- monoclinic Ta₃Fe₂Si (space group Pm, #6): r2SCAN density 13.02 g/cm^3, decomposition energy (negative if stable) 46 meV atom⁻¹, cohesive energy (E_coh) 6.63 eV atom⁻¹, DOS at the Fermi level 0.56 per eV per atom